Computed values

crystal	space group	case	functional	remark	result
MgLi2SiSe2S2	C2	-	PET-OMat-S (machine-learned potential)	-	volume 22 Å³ per atom
hexagonal KLiSO4	-	chlorine atom occupying an oxygen lattice site (Cl_O) (2-fold site), 1 in every 24 substituted	mBEEF	doubtful: it includes the strain energy of another functional's geometry	substitution energy 3.4 eV
Ba2Pt3AuGa4	#115	neutral platinum vacancy (V_Pt) (5-fold site), supercell size: 30 atoms	r²SCAN	-	mean outward shift of the defect site's first shell of neighbours 0.346 Å; largest shift of a host atom 0.361 Å
In2S	#166	lead atom occupying an indium lattice site (Pb_In) (3-fold site), 1 in every 16 substituted	r2SCAN+SOC	-	density of states within about 0.4 eV of the Fermi level 0.323 states/eV per atom
MgTiTa	#129	aluminum atom occupying a magnesium lattice site (Al_Mg), Al doping level: 25%	HSE	-	density of states within about 0.4 eV of the Fermi level 0.635 states/eV per atom
Ta2NbAl9	#139	neutral niobium vacancy (V_Nb), supercell size: 48 atoms	GGA-PBEsol	-	density of states within about 0.4 eV of the Fermi level 0.221 states/eV per atom
HfSeTe	C2/m	P substituting for Se, 1 in 12	r2SCAN+D3(BJ)	-	lattice constant a 14.52 Å; lattice constant b 3.841 Å; lattice constant c 6.680 Å; mean distance from the doped site to its 3 nearest neighbours 2.507 Å; change in volume per atom -1.024 %
InClBr2	#1	tellurium atom occupying a chlorine lattice site (Te_Cl) (site 2 of 2), 1 in every 8 substituted	r2SCAN+D3(BJ)	-	net spin moment of the cell 1 μB; largest spin moment on one atom 0.602 μB
ZrS3	#11	silver atom occupying a zirconium lattice site (Ag_Zr), Ag doping level: 12.5%	rVV10	-	net spin moment of the cell 0.954 μB; largest spin moment on one atom 0.150 μB
Ni6BSi2	#157	neutral nickel vacancy (V_Ni) (12-fold site), supercell size: 27 atoms	r²SCAN	-	largest shift of a host atom 0.223 Å
Sr8Sb5Te	I-4	Ba substituting for Sr (site 1 of 2), 1 in 16	r2SCAN+SOC	-	density of states within about 0.4 eV of the Fermi level 0.516 states/eV per atom
Pb3SnSe4	-	(110)-oriented film, slab thickness ca. 12 Å, Miller indices {100} in the underlying cubic lattice, Cd substitution at the outermost Sn positions	HISS	-	computed band gap 1.1 eV
Rh4Ni3PtGe4	#215	-	r²SCAN	-	density of states within about 0.4 eV of the Fermi level 0.439 states/eV per atom; shear modulus (Hill average) 58.35 GPa; Young's modulus (Hill average) 158.7 GPa; energy of mixing from RhPtGe and RhNiGe in the F-43m structure 11.30 meV/atom; Poisson's ratio (Hill average) 0.360; longitudinal speed of sound in a polycrystal 5.145 km/s
Zr2NiGe2 (010)	#12	7.9 Å slab	HSE	-	work function 4.1 eV
Ga4AsSb3	#8	neutral arsenic vacancy (V_As) (site 1 of 2), supercell size: 32 atoms	r²SCAN	-	mean outward shift of the defect site's first shell of neighbours -0.192 Å; largest shift of a host atom 0.831 Å
Fe5Ni6Cu	#65	-	r²SCAN	-	volume 11 Å³ per atom
SrSi2-type BaSi2	-	chromium atom occupying a silicon lattice site (Cr_Si), 1 in every 16 substituted	DFT-LDA	-	largest spin moment on one atom 3.442 μB
Fe3Ga	#223	-	r²SCAN	-	lattice constant a 4.620 Å
Hf3Se2Te4	#156	neutral hafnium vacancy (V_Hf) (site 2 of 3), supercell size: 36 atoms	rev-vdW-DF2	-	density of states within about 0.4 eV of the Fermi level 0.357 states/eV per atom
Y5ScN6	C2/m	-	PET-MAD-S 1.6 (machine-learned potential)	-	shear modulus (Hill average) 122.4 GPa; Young's modulus (Hill average) 288.8 GPa; Poisson's ratio (Hill average) 0.180; longitudinal speed of sound in a polycrystal 7.493 km/s; transverse speed of sound in a polycrystal 4.682 km/s; elastic Debye temperature 633.9 K
PdCo7Si2Ge2	Pm	neutral Co vacancy (site 2 of 7), 24-atom cell	GGA-PBEsol	-	density of states within about 0.4 eV of the Fermi level 0.975 states/eV per atom; spin polarisation near the Fermi level -14.60 %; net spin moment of the cell 3.959 μB; largest spin moment on one atom 0.526 μB
In2Ga2AlSb5	#119	-	GGA-PBEsol	-	bulk modulus 47 GPa
wolframite-type MgWO4	P2/c	Au substituting for Mg, 1 in 4	vdW-DF2	doubtful: it includes the strain energy of another functional's geometry	substitution energy 8.1 eV
BaSr (10-10)	#164	7.4 Å slab	MS0	doubtful: it includes the strain energy of another functional's geometry	surface energy 0.3 J/m²
ZrWN2	#187	neutral tungsten-on-zirconium antisite defect (W_Zr), supercell size: 32 atoms	HSE	-	density of states within about 0.4 eV of the Fermi level 0.310 states/eV per atom
La2Y3LuO9	#156	neutral interstitial hydrogen (H_i), 45-atom host supercell, chemical potentials taken from the elemental phases	HSE	doubtful: it includes the strain energy of another functional's geometry	defect formation energy 2.3 eV
RhZn2Al6	P-62m	(10-10) surface, 6.1 Å film	PBEsol+DMFT	-	largest lasting moment of a d shell in the paramagnet 0.044 μB; largest instantaneous moment of a d shell 1.097 μB; mass enhancement of the quasiparticles 1.012
Sc9ZrAl2	#123	gallium atom occupying an aluminum lattice site (Ga_Al), 1 in every 4 substituted	EV93	-	density of states within about 0.4 eV of the Fermi level 1.325 states/eV per atom
LaRuIrB2	I-4m2	(100) surface, 7.8 Å film	r2SCAN+SOC	-	surface energy 2.2 J/m²
Ti4RhPd (110)	#123	8.6 Å slab	r2SCAN+D3(BJ)-ATM	-	density of states within about 0.2 eV of the Fermi level 1.024 states/eV per atom
mitrofanovite Pt3Te4	-	gallium atom occupying a platinum lattice site (Ga_Pt) (next to 3 Pt and 3 Te), 1 in every 12 substituted	r²SCAN	-	substitution energy 0.9 eV
Ca3Sn	P63/mmc	(10-11) surface, 8.2 Å film	r2SCAN+SOC	-	work function 3.1 eV